Q: What does a mean-field microkinetic model on r2SCAN+rVV10//rev-vdW-DF2 (worse than guessing on published processes) give for Al3Ta thermal ALD on Al-terminated Al3Ta(110) with a TaCp(CO)4/purge/AlH(CH3)2/purge cycle (doses: 10 Pa for 2 s then 100 Pa for 10 s, with 5 s purges) (remark: this model missed its lab check; the model has no sink for the precursor's carbon, so any that stays limits growth; no growth of Al3Ta, with solid C favoured; that may be false, as this functional puts deposition too far uphill; the co-reactant alone keeps depositing its own metal; not yet steady)?
A: The net Al growth per cycle at 200 °C is 0.15 atoms/nm² and the net Ta growth per cycle at 200 °C is 0.00 atoms/nm².

Task: estimate the harmonic transition-state theory on rev-vdW-DF2 result for the reaction MoO(NH2)Cl3* → MoO(HCl)(NH)Cl2* on Mo/N-terminated β-Mo2N(001) (remark: this method missed its lab check on barriers; only an estimate, as no saddle converged).
Answer: log₁₀ of the forward rate constant kf (s⁻¹) at 200 °C -0.8, log₁₀ of the forward rate constant kf (s⁻¹) at 300 °C 1.7, log₁₀ of the forward rate constant kf (s⁻¹) at 400 °C 3.4 and log10 kr (s⁻¹) for the reverse reaction at 300 °C 11.2

Task: estimate the PBEsol on rescaled r2SCAN geometries (VASP) result for Ti_Ga at the (111) intrinsic stacking fault in GaP (F-43m) (net charge +1, measured from its energy in the bulk on whichever side of the polar fault is lower in energy) (remark: not checked against measurements; uncertain by about 0.005 eV from the potential step across the fault).
Answer: site energy at 0.4 Å from the fault center toward the cation face (hexagonal stacking) -0.083 eV and relative defect energy ΔE at a hexagonal (h) site 2.8 Å from the fault mid-plane towards the anion-polar face -0.062 eV

Q: What does LAK on r2SCAN geometries give for a Ga atom (neighbours O at 1.82, 1.83 and 1.84 Å; H at 1.60 Å; nearest metal Ga at 2.84 Å; 1.6 Å from the defect) at an O vacancy holding one H (charge -1; as H on metal; the missing O was bonded to 1 Ga and 2 Zn; nearest metals Zn at 1.9 Å, Ga at 2.0 Å, Zn at 2.1 Å, Ga at 2.6 Å and Zn at 2.9 Å) in InGaZnO4 in the amorphous phase (remark: such values missed their lab check; a learned potential made the glass; metals trap two of the electrons, and in HSE06 such forms are almost never as stable as charge +1; includes a lasting rearrangement of the glass)?
A: The C_Q(⁷¹Ga) is -7.9 MHz and the η (EFG) is 0.43.

Task: estimate the PBEsol on r2SCAN geometries result for Sb solute atom at an Re lattice site near the I2 SF on (0001) of Re (P63/mmc) (remark: not checked against measurements; the reference site may not be converged).
Answer: segregation energy at the site closest to the fault plane (negative = bound) 0.026 eV and E_seg at the most stable site near the fault, negative for binding -0.089 eV

Task: estimate the r2SCAN result for an O atom (bonded to 3 In and 1 Zn; 3.18 Å from the defect) at interstitial H (charge -1; as a hydroxyl; nearest metals Zn at 2.3 Å, Zn at 2.4 Å, Zn at 2.8 Å, Zn at 2.8 Å and In at 2.8 Å) in amorphous phase of In-Ga-Zn-O with 5:1:6 cation stoichiometry (remark: not checked against measurements; a learned potential made the glass; it may ionize in a larger cell; metals trap two of the electrons, and in HSE06 such forms are almost never as stable as charge +1; includes a lasting rearrangement of the glass; without the cell's charged background, about 0.2 eV higher per unit of positive charge; with the core hole its sign may differ).
Answer: O 1s binding energy shift in the initial-state approximation, relative to the O mean in the pristine film 0.33 eV and defect-induced initial-state shift in the O 1s binding energy of the same atom -0.05 eV

Q: What does r2SCAN give for ZnO (P63mc) with Ge on 2.08% of the Zn sites (8.8×10²⁰ cm⁻³) (periodic array of neutral dopants, at the undoped r2SCAN lattice, no spin-orbit coupling) (remark: the same calculation in HSE06 missed its lab check)?
A: The calculated Eg(doped) − Eg(undoped), taken between host-like band edges is -0.131 eV.

Task: estimate the r2SCAN on HSE06 geometries result for a vacancy of Ge next to a vacancy of O in rutile GeO2 (P42/mnm) (charge -1, spin 1/2, about Cs symmetry, nucleus: Ge with 6 O at 1.87 to 1.95 Å, 3.36 Å from the atom with the most spin) (remark: the isotropic part lacks core polarization).
Answer: ⁷³Ge Fermi contact hyperfine interaction 0.92 MHz and uniaxial part (A∥ − A_iso)/2 of the Ge-73 hyperfine tensor -0.06 MHz

Q: What does r2SCAN give for hydrogen-occupied oxygen vacancy (one H) in a-In-Ga-Zn-O, metal atomic ratio In:Ga:Zn = 10:1:1 (q = +1, H–In = 1.85 and 2.08 Å, nearest O at 2.56 Å from H) (remark: a learned potential made the glass; this method's wavenumbers just missed their lab check)?
A: The ω_max of H (harmonic) is 1432 cm⁻¹ and the QTAIM charge of H is -0.47 e.

Task: estimate the HISS result for V_O–N complex near the a-HfO2/a-In2O3 interface (in the amorphous In2O3, 2.4 Å away from interface 1) (remark: one site in one model; a lower structure may be missing; includes a wider rearrangement of the stack; not checked against measurements).
Answer: defect passivation energy, N2 molecule reference, mid-gap Fermi level of amorphous In2O3 (negative = energy released) 1.36 eV and reaction energy of passivation by NH3 with release of 3/2 H2, Fermi level at midgap of amorphous In2O3 (negative = exothermic) 2.58 eV

Q: What does ωB97M-V//r2SCAN+rVV10 give for CO adsorbate on non-crystalline HfO2 with an areal density of 6.7 OH groups per nm² (molecularly adsorbed at 0.84 per nm²) (remark: not checked against measurements; one small patch, and a learned potential made the glass)?
A: The adsorption energy, negative when adsorption is favourable is -0.43 eV.

Q: What does r2SCAN+rVV10//rev-vdW-DF2 give for the reaction Ta(NH2)Cl2* → TaCl2* + NH2* on N-terminated ε-TaN(10-11) (remark: this method puts whole depositions too far uphill)?
A: The reaction energy E_rxn, non-interacting separate adsorbates is -0.31 eV.

Task: estimate the HSE06 result for a single N-for-O substitution in an amorphous oxide with cation composition In:Ga:Zn = 3:2:1 (parent site O, CN = 4: Ga 2.00 Å, In 2.15 Å, In 2.17 Å, In 2.23 Å, Fermi level: CBM, references: ½N2, ½O2) (remark: a learned potential made the glass; not checked against measurements, and a related check on crystals missed; a single hole may be bound too weakly; one site in one model).
Answer: charged-state formation energy (q = 0) 5.08 eV

Task: estimate the rev-vdW-DF2 result for the band of the Si-H stretch of SiH bonded to Ge and two Si (one mode per cell) at the reacting site after the step GeH4(g) → GeH3* + H* (at the two atoms of one dimer (bare Si and bare Si)) on clean Si0.75Ge0.25(001)-2×1 (supercell cross-section 2.4 nm²) (remark: the product may have lower forms).
Answer: harm. freq. 2075 cm⁻¹

Q: What does r2SCAN ΔSCF on r2SCAN+rVV10 geometries give for an O atom (bonded to C and Hf; accepting an H bond from O; one of 2 alike) of intact adsorbed Hf(OMe)4 on amorphous Al2O3 with 7.2 OH per nm² (coverage 0.90 per nm²) (remark: its lab check passed, but had no case like this; one small patch, and a learned potential made the glass; the surface is metastable, as it has a lower form; partly dissociated, with a bond stretched by over 18%; a bond of the surface opens)?
A: The O 1s XPS binding energy referred to the vacuum level of the surface before adsorption and calibrated to a single measured peak is 535.79 eV, the O 1s BE shift from the substrate signal is -0.24 eV, the initial-state component of the O 1s binding energy shift with respect to the substrate line is -0.19 eV and the relaxation contribution to the O 1s chemical shift with respect to the substrate peak is -0.05 eV.

Task: estimate the transition-state theory on HSE06-D3(BJ)//r2SCAN+rVV10 result for bis(acetylacetonato)dioxomolybdenum adsorbed on a full inhibitor layer of acetylacetone (enol) (bound by Hacac + NH2* → C5H7O2* + NH3; 3.4 per nm²) on non-crystalline Si3N4 with 4.3 surface NH2 and 4.3 surface NH per square nanometer (simulation cell cross-section 1.16 nm²) (remark: not checked against measurements; crowded by its periodic images; one patch of a glass that a learned potential made; the slab has a lower form; with estimated vibrations).
Answer: activation energy of non-dissociative desorption at 250 °C (Arrhenius) 0.99 eV, log10 of the molecular desorption rate constant in s⁻¹ at 150 °C 6.7, log10 of the molecular desorption rate constant in s⁻¹ at 250 °C 9.0 and log10 of the molecular desorption rate constant in s⁻¹ at 350 °C 10.5